First-principles data

[DFT (r2SCAN)] CoMg₂O₄ in No. 227: magnetic moment per atom = 0.00 Bohr magnetons per atom
[OFR2] B2 CuPd: magnetic moment per atom = 0.00 Bohr magnetons per atom